Relaxed structures from a DFT study of a C vacancy near the interface of Al2O3 on 4H-SiC(0001)

They can include metastable forms and reference structures, such as a clean host or a free molecule. Learned potentials proposed many of the starting structures, and made any amorphous part.

A periodic cell (Al50C74H4O81Si75, charge -1, net moment 1 μB), relaxed in r2SCAN:
284
Lattice="11.0974 0 0 -0.4268 11.0892 0 0.2194 0.2714 24.2736" pbc="T T T"
C 8.188 0.781 0.123
C 10.331 3.071 0.227
C 7.319 3.73 0.214
C 4.286 4.423 0.172
C 6.497 6.642 0.215
C 3.451 7.501 0.234
C 0.449 8.195 0.195
C 5.602 9.615 0.17
C 0.064 0.083 0.294
C 5.18 1.501 0.312
C 8.696 8.896 0.265
C 2.594 10.463 0.275
C 2.215 2.324 0.378
C 1.3 5.226 0.366
C 9.467 5.967 0.425
Si 6.494 0.25 0.805
Si 8.613 2.507 0.798
Si 5.611 3.255 0.844
Si 4.752 6.177 0.756
Si 1.731 7.009 0.831
Si 6.908 8.384 0.792
Si 0.459 1.834 0.896
Si 7.74 5.435 0.905
Si 3.938 9.193 0.884
Si 0.877 9.886 0.88
Si 9.011 10.665 0.865
Si 3.494 1.059 0.98
Si 2.638 4.045 1.002
Si 9.938 7.675 1.007
Si 10.714 4.742 1.068
C 6.48 0.283 2.722
C 8.605 2.506 2.727
C 5.601 3.255 2.749
C 4.753 6.214 2.692
C 1.814 6.98 2.698
C 6.928 8.418 2.711
C 3.472 1.049 2.823
C 0.491 1.803 2.789
C 2.613 4.021 2.843
C 7.739 5.454 2.786
C 3.915 9.202 2.753
C 0.919 9.918 2.766
C 9.036 10.646 2.762
C 10.724 4.748 2.895
C 9.914 7.678 2.862
Si 1.75 0.553 3.42
Si 9.87 1.284 3.402
Si 6.893 2.014 3.368
Si 3.903 2.785 3.434
Si 9 4.223 3.44
Si 6.021 4.984 3.385
Si 3.057 5.762 3.394
Si 8.189 7.178 3.422
Si 5.201 7.936 3.351
Si 2.212 8.696 3.382
Si 10.313 9.403 3.44
Si 7.327 10.142 3.379
Si 4.351 10.904 3.407
Si 0.895 3.526 3.478
Si 0.181 6.489 3.52
C 1.731 0.572 5.309
C 9.858 1.261 5.302
C 6.854 2.004 5.277
C 3.863 2.783 5.316
C 8.924 4.184 5.317
C 5.977 4.985 5.285
C 2.996 5.765 5.285
C 8.169 7.166 5.305
C 5.182 7.939 5.263
C 2.22 8.737 5.268
C 10.315 9.331 5.319
C 7.311 10.136 5.28
C 4.323 10.907 5.294
C 0.841 3.593 5.351
Si 1.641 7.035 5.823
Si 6.453 0.283 5.912
Si 3.45 1.045 5.92
Si 0.446 1.818 5.941
Si 8.553 2.479 5.931
Si 5.583 3.257 5.915
Si 2.571 4.043 5.931
Si 7.688 5.459 5.922
Si 4.71 6.232 5.914
Si 6.897 8.41 5.917
Si 3.905 9.177 5.91
Si 0.898 9.905 5.922
Si 9.026 10.592 5.922
Si 10.543 4.869 5.988
Si 9.967 7.452 5.988
C 6.435 0.278 7.802
C 3.451 1.037 7.807
C 0.464 1.769 7.825
C 8.555 2.496 7.825
C 5.593 3.257 7.807
C 2.594 4.002 7.82
C 7.715 5.47 7.815
C 4.729 6.215 7.808
C 1.724 6.939 7.788
C 6.863 8.418 7.811
C 3.879 9.165 7.81
C 0.9 9.891 7.813
C 8.999 10.635 7.809
C 10.68 4.711 7.877
C 9.846 7.68 7.859
Si 8.131 0.767 8.44
Si 5.164 1.526 8.421
Si 2.176 2.272 8.441
Si 4.306 4.489 8.433
Si 1.301 5.223 8.446
Si 3.432 7.434 8.425
Si 0.458 8.159 8.449
Si 8.569 8.909 8.446
Si 2.598 10.401 8.444
Si 10.715 11.118 8.431
Si 10.266 2.985 8.453
Si 7.296 3.761 8.457
Si 9.418 5.968 8.482
Si 6.442 6.694 8.457
Si 5.585 9.643 8.456
C 8.104 0.766 10.341
C 5.164 1.54 10.298
C 10.254 2.967 10.342
C 4.313 4.478 10.334
C 3.435 7.433 10.341
C 8.555 8.927 10.333
C 10.714 11.105 10.321
C 2.184 2.272 10.358
C 7.307 3.783 10.38
C 1.312 5.199 10.364
C 9.433 5.986 10.351
C 6.449 6.69 10.353
C 0.471 8.154 10.356
C 5.57 9.64 10.37
C 2.597 10.415 10.356
Si 0.463 1.747 10.91
Si 8.538 2.487 10.905
Si 5.606 3.257 10.921
Si 2.608 3.997 10.943
Si 4.741 6.211 10.941
Si 8.984 10.643 10.912
Si 6.39 0.28 10.979
Si 3.475 1.057 10.956
Si 10.677 4.715 10.954
Si 1.737 6.91 10.964
Si 9.843 7.712 10.97
Si 6.858 8.41 11.007
Si 3.859 9.151 10.952
Si 0.894 9.873 10.952
Si 7.767 5.526 11.053
H 0.509 1.689 12.386
H 4.695 6.185 12.435
O 10.587 4.665 12.542
O 6.166 0.333 12.614
O 3.621 1.147 12.639
O 8.413 2.433 12.571
O 5.595 3.188 12.598
O 2.762 4.011 12.631
O 1.827 6.864 12.636
O 9.737 7.893 12.631
O 6.895 8.272 12.61
O 3.731 9.241 12.613
O 0.877 9.691 12.605
O 9.066 10.732 12.551
O 7.993 5.681 12.692
Al 4.236 10.819 13.473
Al 4 2.9 13.557
Al 8.108 7.426 13.566
Al 9.552 1.056 13.748
Al 9.339 4.125 13.658
Al 2.009 8.491 13.666
Al 10.156 9.443 13.69
Al 6.893 2.363 13.755
Al 2.545 5.433 13.916
O 10.309 2.632 14.136
O 10.469 11.132 14.418
O 7.951 1.029 14.61
O 5.129 1.952 14.64
O 7.727 3.769 14.604
O 8.69 8.915 14.625
O 2.714 10.151 14.603
O 3.927 4.4 14.726
O 2.876 7.094 14.728
O 0.469 8.772 14.777
O 2.025 1.692 14.873
Al 1.088 11.061 14.861
Al 0.695 2.816 15.044
O 1.259 4.564 14.957
O 9.753 5.241 15.055
O 5.152 10.455 15.135
O 7.612 6.826 15.249
Al 7.932 5.141 15.733
Al 6.68 11.179 15.782
Al 0.133 5.504 15.974
Al 3.823 9.619 16.066
Al 4.734 1.388 16.25
Al 8.142 8.389 16.227
Al 4.435 4.405 16.412
Al 2.838 7.17 16.485
O 10.953 2.404 16.628
O 0.971 6.9 16.627
Al 0.371 8.628 16.602
O 0.586 10.685 16.614
O 6.224 4.391 16.761
O 4.531 8.004 16.827
O 6.393 1.386 16.895
O 2.313 8.891 16.855
O 7.366 10.018 16.903
O 3.471 11.127 17.025
O 4.045 2.787 17.134
O 9.702 8.468 17.154
O 8.877 5.069 17.321
O 3.248 5.542 17.264
Al 0.229 0.955 17.552
O 0.339 4.716 17.635
Al 6.844 2.953 17.693
Al 10.031 3.579 17.748
O 7.287 7.45 17.724
Al 1.919 10.457 17.855
O 8.525 2.629 18.082
Al 5.621 7.777 18.215
O 1.841 1.118 18.365
Al 1.873 5.181 18.412
Al 8.638 6.479 18.365
O 9.654 11.233 18.533
Al 3.277 2.128 18.581
O 0.584 9.071 18.615
Al 7.126 10.311 18.688
O 5.543 9.487 18.881
Al 9.904 9.073 18.983
O 10.628 2.626 19.228
O 2.375 3.57 19.202
Al 9.147 1.466 19.397
O 6.161 3.462 19.359
O 9.829 7.234 19.417
O 2.683 10.032 19.362
O 7.37 0.812 19.548
O 4.603 1.197 19.469
O 5.357 6.458 19.522
O 8.192 9.297 19.614
O 1.697 6.445 19.68
Al 4.309 10.476 19.666
O 8.133 5.509 19.768
Al 1.791 8.423 19.825
Al 6.472 5.118 19.951
Al 1.008 2.844 20.109
Al 5.92 2.049 20.459
O 3.411 8.151 20.562
Al 9.444 6.28 20.924
O 10.218 9.71 20.937
O 1.521 1.371 21.029
Al 4.43 6.912 21.083
O 9.621 1.167 21.194
O 0.675 4.184 21.182
Al 1.508 5.811 21.429
Al 8.534 9.186 21.414
O 4.536 10.341 21.427
Al 11.158 0.27 21.49
O 1.382 9.064 21.517
O 4.424 2.561 21.599
O 3.425 5.48 21.602
O 11.031 6.842 21.731
O 8.306 7.396 21.712
O 7.211 2.338 21.79
O 6.455 5.146 21.786
O 5.769 7.889 21.828
O 9.257 4.687 22.013
Al 3.041 9.348 22.019
O 7.288 10.364 21.962
Al 2.981 1.447 22.124
Al 8.273 0.945 22.389
Al 7.666 3.954 22.526
Al 0.01 8.512 22.539
Al 5.771 9.6 22.482
Al 3.941 4.069 22.62
Al 6.905 6.787 22.567
Al 10.85 4.199 22.745
O 2.759 10.962 23.015
O 0.395 0.377 23.139
O 3.582 8.046 23.07
O 9.389 9.148 23.117
O 2.603 2.822 23.171
O 1.235 5.25 23.212
H 5.374 1.763 23.492
H 9.74 6.292 23.612

A periodic cell (Al50C74H4O81Si75), relaxed in r2SCAN:
284
Lattice="11.0974 0 0 -0.4268 11.0892 0 0.2194 0.2714 24.2736" pbc="T T T"
C 8.161 0.74 0.115
C 10.306 3.013 0.167
C 7.3 3.707 0.203
C 4.266 4.404 0.171
C 6.46 6.617 0.229
C 0.42 8.16 0.231
C 5.57 9.58 0.191
C 0.044 0.03 0.285
C 5.162 1.478 0.312
C 3.397 7.471 0.311
C 8.666 8.854 0.286
C 2.574 10.437 0.295
C 2.201 2.296 0.367
C 1.271 5.188 0.371
C 9.44 5.936 0.422
Si 6.469 0.221 0.804
Si 0.443 1.786 0.849
Si 8.588 2.467 0.765
Si 5.593 3.235 0.836
Si 4.714 6.153 0.777
Si 6.878 8.353 0.809
Si 7.71 5.412 0.899
Si 1.662 6.964 0.908
Si 3.906 9.166 0.916
Si 0.862 9.85 0.896
Si 8.987 10.63 0.858
Si 3.48 1.036 0.982
Si 2.623 4.018 0.993
Si 10.678 4.672 1.003
Si 9.915 7.637 1.029
C 6.454 0.256 2.724
C 0.478 1.74 2.746
C 8.573 2.459 2.697
C 5.588 3.243 2.744
C 4.705 6.198 2.722
C 6.901 8.396 2.734
C 3.465 1.032 2.825
C 2.602 3.997 2.837
C 10.673 4.613 2.806
C 7.711 5.439 2.783
C 1.689 6.91 2.846
C 3.872 9.167 2.79
C 0.908 9.885 2.784
C 9.016 10.614 2.756
C 9.897 7.628 2.91
Si 1.75 0.524 3.41
Si 9.856 1.261 3.378
Si 6.87 1.992 3.355
Si 3.9 2.77 3.43
Si 0.899 3.44 3.412
Si 8.951 4.168 3.387
Si 5.995 4.976 3.389
Si 3.007 5.735 3.442
Si 8.167 7.165 3.435
Si 5.176 7.919 3.373
Si 2.166 8.656 3.436
Si 10.303 9.398 3.435
Si 7.308 10.128 3.382
Si 4.331 10.882 3.417
Si -0.004 6.267 3.546
C 1.768 0.582 5.299
C 9.861 1.306 5.28
C 6.869 2.028 5.265
C 3.893 2.804 5.313
C 0.909 3.484 5.287
C 8.96 4.22 5.27
C 5.994 5.019 5.289
C 2.933 5.793 5.334
C 8.268 7.2 5.326
C 5.2 7.95 5.283
C 2.217 8.752 5.318
C 10.321 9.499 5.312
C 7.316 10.159 5.284
C 4.333 10.922 5.303
Si 10.702 4.751 5.736
Si 6.462 0.31 5.914
Si 3.474 1.071 5.924
Si 0.472 1.787 5.921
Si 8.565 2.518 5.908
Si 5.607 3.284 5.915
Si 2.591 4.035 5.931
Si 7.733 5.495 5.921
Si 4.704 6.254 5.937
Si 6.928 8.436 5.933
Si 3.925 9.2 5.936
Si 0.929 9.969 5.941
Si 9.011 10.681 5.923
Si 1.641 7.126 6.022
Si 10.053 7.786 6.001
C 10.734 4.826 7.702
C 6.457 0.324 7.802
C 3.472 1.075 7.808
C 0.485 1.811 7.802
C 8.575 2.55 7.795
C 5.614 3.297 7.803
C 2.613 4.034 7.815
C 7.743 5.513 7.801
C 4.748 6.253 7.823
C 6.886 8.46 7.818
C 3.906 9.207 7.832
C 0.92 9.945 7.828
C 9.014 10.692 7.809
C 1.773 7.009 7.884
C 9.882 7.761 7.856
Si 8.152 0.824 8.438
Si 5.185 1.569 8.425
Si 2.196 2.309 8.439
Si 10.292 3.061 8.373
Si 7.317 3.807 8.448
Si 4.328 4.524 8.439
Si 1.333 5.271 8.435
Si 9.451 6.028 8.422
Si 10.729 11.172 8.441
Si 6.467 6.734 8.458
Si 3.483 7.487 8.479
Si 0.487 8.228 8.501
Si 8.582 8.971 8.458
Si 5.612 9.693 8.469
Si 2.623 10.447 8.462
C 8.13 0.82 10.334
C 5.183 1.583 10.297
C 10.279 3.042 10.267
C 4.331 4.52 10.336
C 9.467 6.034 10.302
C 6.475 6.734 10.346
C 8.578 8.975 10.334
C 10.734 11.158 10.326
C 2.204 2.314 10.35
C 7.325 3.828 10.364
C 1.33 5.242 10.35
C 3.472 7.48 10.378
C 0.492 8.21 10.383
C 5.599 9.692 10.378
C 2.619 10.457 10.367
Si 0.473 1.814 10.883
Si 8.567 2.544 10.882
Si 5.626 3.299 10.922
Si 2.626 4.038 10.942
Si 10.697 4.763 10.931
Si 9.004 10.693 10.917
Si 6.417 0.336 10.984
Si 3.493 1.1 10.958
Si 7.797 5.57 11.028
Si 4.775 6.248 10.96
Si 1.76 6.954 10.976
Si 9.863 7.756 10.97
Si 6.88 8.454 11.01
Si 3.891 9.203 10.975
Si 0.916 9.929 10.977
H 0.473 1.797 12.36
O 8.455 2.479 12.548
O 10.588 4.678 12.514
H 4.75 6.204 12.451
O 6.199 0.41 12.621
O 3.633 1.19 12.636
O 5.613 3.224 12.596
O 2.776 4.048 12.626
O 1.834 6.896 12.641
O 9.749 7.92 12.626
O 6.91 8.308 12.609
O 3.777 9.303 12.626
O 0.898 9.734 12.623
O 9.078 10.764 12.552
O 8.015 5.724 12.661
Al 4.258 10.878 13.49
Al 4.017 2.93 13.557
Al 9.355 4.127 13.646
Al 8.116 7.446 13.562
Al 6.908 2.364 13.732
Al 2.007 8.511 13.692
Al 10.161 9.46 13.705
Al 9.575 1.073 13.759
Al 2.55 5.446 13.932
O 10.329 2.648 14.141
O 10.48 11.145 14.427
O 7.969 1.046 14.605
O 5.13 1.95 14.627
O 7.734 3.781 14.58
O 8.691 8.931 14.626
O 2.718 10.163 14.613
O 3.934 4.411 14.731
O 2.877 7.106 14.735
O 0.467 8.776 14.782
O 2.036 1.701 14.882
Al 1.097 11.076 14.877
O 1.265 4.573 14.962
O 9.761 5.254 15.037
Al 0.709 2.823 15.061
O 5.158 10.483 15.143
O 7.619 6.834 15.237
Al 7.942 5.146 15.716
Al 6.698 11.194 15.782
Al 0.129 5.508 15.979
Al 3.826 9.627 16.069
Al 4.744 1.385 16.243
Al 8.142 8.391 16.226
Al 4.442 4.408 16.418
Al 2.837 7.175 16.494
O 10.957 2.395 16.635
O 0.971 6.902 16.632
Al 0.369 8.629 16.61
O 0.588 10.689 16.625
O 6.232 4.396 16.758
O 4.533 8.012 16.823
O 6.404 1.395 16.89
O 2.312 8.895 16.856
O 7.361 10.019 16.906
O 3.472 11.134 17.033
O 4.057 2.784 17.132
O 9.699 8.465 17.154
O 8.888 5.063 17.305
O 3.252 5.544 17.269
Al 0.23 0.951 17.571
O 0.343 4.709 17.635
Al 6.851 2.959 17.688
O 7.288 7.443 17.715
Al 10.037 3.571 17.752
Al 1.922 10.449 17.862
O 8.528 2.628 18.096
Al 5.625 7.775 18.204
O 1.845 1.108 18.39
Al 1.877 5.17 18.414
Al 8.636 6.468 18.356
O 9.654 11.218 18.547
Al 3.29 2.115 18.574
O 0.573 9.068 18.625
Al 7.115 10.305 18.691
O 5.537 9.473 18.899
Al 9.891 9.065 18.985
O 10.639 2.603 19.227
O 2.387 3.556 19.199
Al 9.148 1.456 19.403
O 6.154 3.449 19.353
O 9.816 7.226 19.419
O 2.688 9.993 19.359
O 4.601 1.173 19.479
O 5.353 6.452 19.512
O 7.366 0.805 19.558
O 8.176 9.285 19.614
O 1.689 6.436 19.681
Al 4.301 10.455 19.688
O 8.126 5.491 19.754
Al 1.77 8.417 19.843
Al 6.466 5.104 19.94
Al 1.024 2.817 20.101
Al 5.928 2.031 20.447
O 3.366 8.119 20.625
Al 9.425 6.271 20.919
O 10.188 9.675 20.953
O 1.515 1.35 21.052
Al 4.415 6.873 21.053
O 9.621 1.147 21.201
O 0.68 4.169 21.165
Al 1.5 5.804 21.425
Al 8.507 9.154 21.414
O 1.352 9.083 21.531
O 4.505 10.309 21.453
Al 10.729 11.324 21.479
O 4.431 2.539 21.602
O 3.419 5.45 21.593
O 11.014 6.832 21.735
O 8.254 7.367 21.699
O 7.21 2.319 21.787
O 6.436 5.124 21.778
O 5.7 7.857 21.874
O 9.244 4.673 22
O 7.266 10.334 21.971
Al 2.997 1.419 22.122
Al 3.012 9.307 22.065
Al 8.261 0.918 22.378
Al 7.655 3.938 22.511
Al 5.75 9.579 22.498
Al 3.939 4.047 22.61
Al 6.865 6.761 22.575
Al -0.014 8.506 22.551
Al 10.839 4.169 22.703
O 2.747 10.942 23.044
O 9.349 9.073 23.14
O -0.062 11.317 23.135
O 2.606 2.797 23.167
O 1.222 5.235 23.209
O 3.465 8.006 23.158
H 5.359 1.742 23.492
H 9.703 6.295 23.61

A periodic cell (Al50C74H4O81Si75), relaxed in r2SCAN:
284
Lattice="11.0974 0 0 -0.4268 11.0892 0 0.2194 0.2714 24.2736" pbc="T T T"
C 8.205 0.793 0.13
C 7.333 3.737 0.219
C 4.301 4.428 0.169
C 6.518 6.648 0.211
C 3.473 7.51 0.229
C 0.462 8.203 0.201
C 5.62 9.622 0.168
C 0.074 0.097 0.3
C 5.194 1.506 0.311
C 10.347 3.098 0.265
C 8.711 8.902 0.285
C 2.607 10.47 0.268
C 2.228 2.331 0.375
C 1.317 5.238 0.376
C 9.487 5.977 0.449
Si 4.773 6.181 0.743
Si 6.509 0.259 0.801
Si 8.627 2.519 0.808
Si 5.625 3.259 0.84
Si 1.754 7.021 0.817
Si 6.922 8.39 0.79
Si 0.474 1.846 0.905
Si 7.755 5.44 0.904
Si 3.955 9.204 0.874
Si 0.889 9.897 0.874
Si 9.023 10.675 0.87
Si 3.507 1.065 0.973
Si 2.655 4.048 0.996
Si 9.96 7.682 1.023
Si 10.738 4.766 1.1
C 6.492 0.291 2.722
C 8.621 2.522 2.74
C 5.613 3.256 2.748
C 4.78 6.217 2.679
C 1.856 6.993 2.687
C 6.941 8.424 2.711
C 3.932 9.212 2.746
C 3.481 1.052 2.819
C 0.502 1.815 2.8
C 2.63 4.02 2.84
C 7.754 5.459 2.79
C 0.926 9.928 2.766
C 9.046 10.654 2.773
C 9.943 7.675 2.904
C 10.757 4.792 2.958
Si 5.21 7.94 3.343
Si 1.76 0.56 3.419
Si 9.88 1.292 3.408
Si 6.904 2.021 3.37
Si 3.916 2.782 3.43
Si 6.036 4.981 3.38
Si 3.099 5.753 3.368
Si 8.188 7.18 3.419
Si 2.233 8.716 3.362
Si 10.321 9.415 3.442
Si 7.333 10.149 3.38
Si 4.362 10.912 3.401
Si 0.917 3.532 3.49
Si 9.015 4.239 3.454
Si 0.261 6.538 3.538
C 1.726 0.56 5.308
C 9.857 1.26 5.308
C 6.855 2.004 5.279
C 3.865 2.766 5.313
C 8.931 4.197 5.331
C 5.983 4.969 5.279
C 3.056 5.727 5.259
C 8.091 7.166 5.303
C 5.161 7.938 5.255
C 2.201 8.716 5.252
C 10.302 9.314 5.329
C 7.301 10.137 5.282
C 4.316 10.9 5.289
C 0.848 3.593 5.363
Si 1.73 6.961 5.72
Si 6.444 0.283 5.915
Si 3.446 1.035 5.922
Si 0.445 1.808 5.95
Si 8.548 2.477 5.94
Si 5.58 3.247 5.918
Si 2.588 4.022 5.933
Si 7.668 5.447 5.933
Si 4.735 6.22 5.908
Si 6.851 8.423 5.921
Si 3.891 9.175 5.902
Si 0.891 9.894 5.926
Si 9.009 10.598 5.932
Si 10.547 4.827 6.025
Si 9.788 7.511 5.997
C 1.667 6.92 7.696
C 6.418 0.274 7.802
C 3.438 1.03 7.805
C 0.452 1.766 7.829
C 8.54 2.492 7.829
C 5.58 3.251 7.806
C 2.586 3.995 7.816
C 7.694 5.466 7.818
C 4.713 6.209 7.797
C 6.838 8.418 7.81
C 3.856 9.16 7.795
C 0.883 9.886 7.807
C 8.982 10.633 7.812
C 10.658 4.707 7.884
C 9.81 7.677 7.851
Si 8.111 0.764 8.448
Si 5.149 1.522 8.426
Si 2.166 2.265 8.446
Si 4.295 4.482 8.435
Si 1.284 5.211 8.434
Si 3.403 7.428 8.387
Si 0.433 8.154 8.425
Si 2.581 10.398 8.442
Si 10.699 11.114 8.435
Si 10.248 2.973 8.463
Si 7.278 3.755 8.466
Si 9.39 5.962 8.493
Si 6.42 6.694 8.462
Si 8.538 8.916 8.457
Si 5.561 9.64 8.457
C 8.087 0.762 10.344
C 5.148 1.535 10.298
C 10.239 2.962 10.344
C 4.298 4.472 10.331
C 1.296 5.194 10.349
C 3.401 7.425 10.302
C 0.451 8.143 10.329
C 8.535 8.924 10.333
C 2.579 10.41 10.347
C 10.698 11.098 10.319
C 2.171 2.266 10.357
C 7.29 3.78 10.383
C 9.413 5.983 10.35
C 6.427 6.688 10.351
C 5.548 9.633 10.363
Si 0.45 1.74 10.913
Si 8.52 2.484 10.913
Si 5.59 3.25 10.93
Si 2.594 3.991 10.944
Si 4.714 6.21 10.926
Si 3.835 9.142 10.938
Si 0.877 9.863 10.941
Si 8.967 10.641 10.919
Si 6.371 0.272 10.98
Si 3.461 1.049 10.959
Si 10.661 4.711 10.953
Si 1.715 6.903 10.955
Si 9.825 7.708 10.968
Si 6.836 8.407 11.011
Si 7.745 5.524 11.059
H 0.497 1.683 12.388
H 4.654 6.209 12.418
O 10.574 4.665 12.539
O 6.149 0.309 12.609
O 3.608 1.132 12.637
O 8.402 2.433 12.574
O 5.578 3.18 12.602
O 2.747 4.005 12.627
O 1.814 6.86 12.62
O 9.728 7.891 12.623
O 6.881 8.274 12.611
O 3.711 9.219 12.598
O 0.863 9.668 12.587
O 9.057 10.731 12.553
O 7.972 5.69 12.69
Al 4.227 10.796 13.472
Al 3.978 2.882 13.57
Al 8.095 7.431 13.57
Al 9.339 4.119 13.669
Al 2 8.48 13.66
Al 10.16 9.437 13.691
Al 9.55 1.049 13.756
Al 6.885 2.371 13.769
Al 2.54 5.425 13.919
O 10.309 2.627 14.137
O 10.482 11.13 14.406
O 7.945 1.027 14.608
O 5.127 1.948 14.643
O 7.725 3.773 14.605
O 8.69 8.915 14.621
O 2.711 10.148 14.593
O 3.918 4.392 14.725
O 2.869 7.088 14.719
O 0.467 8.758 14.77
O 2.036 1.707 14.858
Al 1.098 11.075 14.863
Al 0.695 2.819 15.046
O 1.252 4.565 14.954
O 9.75 5.242 15.057
O 5.153 10.44 15.127
O 7.609 6.829 15.251
Al 7.926 5.144 15.739
Al 6.676 11.172 15.78
Al 0.13 5.506 15.977
Al 3.826 9.615 16.065
Al 8.146 8.391 16.229
Al 4.734 1.39 16.256
Al 4.434 4.404 16.41
Al 2.84 7.167 16.48
O 10.961 2.402 16.63
O 0.975 6.899 16.629
Al 0.376 8.627 16.596
O 0.594 10.689 16.608
O 6.225 4.389 16.757
O 4.533 8.001 16.824
O 2.315 8.89 16.849
O 6.394 1.382 16.895
O 7.371 10.018 16.904
O 3.474 11.123 17.02
O 4.045 2.788 17.138
O 9.709 8.472 17.151
O 8.874 5.067 17.325
O 3.249 5.541 17.261
Al 0.237 0.954 17.554
O 0.338 4.718 17.635
Al 6.85 2.951 17.689
Al 10.034 3.578 17.749
O 7.297 7.452 17.729
Al 1.923 10.456 17.855
O 8.53 2.621 18.076
Al 5.627 7.776 18.21
O 1.848 1.117 18.366
Al 1.874 5.183 18.409
Al 8.646 6.478 18.37
O 9.666 11.233 18.541
Al 3.278 2.133 18.587
O 0.591 9.076 18.617
Al 7.133 10.311 18.689
O 5.551 9.486 18.881
Al 9.911 9.074 18.974
O 10.628 2.635 19.235
O 2.374 3.574 19.207
Al 9.155 1.468 19.398
O 6.175 3.46 19.358
O 9.838 7.238 19.419
O 2.691 10.03 19.361
O 4.607 1.2 19.469
O 5.369 6.454 19.519
O 7.374 0.813 19.556
O 8.207 9.307 19.621
O 1.701 6.446 19.683
Al 4.317 10.479 19.661
O 8.147 5.509 19.778
Al 1.799 8.421 19.823
Al 6.484 5.115 19.949
Al 1.007 2.851 20.116
Al 5.935 2.044 20.453
O 3.422 8.151 20.56
Al 9.456 6.283 20.926
O 1.527 1.375 21.031
O 10.233 9.707 20.966
Al 4.444 6.911 21.071
O 9.63 1.169 21.197
O 0.684 4.185 21.202
Al 1.518 5.814 21.43
Al 8.544 9.19 21.419
O 4.546 10.345 21.424
Al 11.167 0.277 21.495
O 1.395 9.059 21.52
O 4.436 2.564 21.6
O 3.434 5.486 21.608
O 11.039 6.84 21.739
O 8.322 7.402 21.718
O 7.22 2.34 21.796
O 6.464 5.147 21.788
O 5.78 7.889 21.827
O 9.266 4.692 22.032
Al 3.055 9.351 22.009
O 7.301 10.367 21.972
Al 2.993 1.454 22.117
Al 8.284 0.95 22.389
Al 7.674 3.957 22.526
Al 0.014 8.519 22.532
Al 5.781 9.601 22.476
Al 3.956 4.071 22.612
Al 6.918 6.789 22.56
Al 10.86 4.215 22.763
O 2.765 10.967 23.014
O 0.395 0.407 23.148
O 3.601 8.062 23.072
O 9.399 9.145 23.141
O 2.612 2.827 23.171
O 1.244 5.26 23.228
H 5.386 1.769 23.491
H 9.775 6.298 23.635
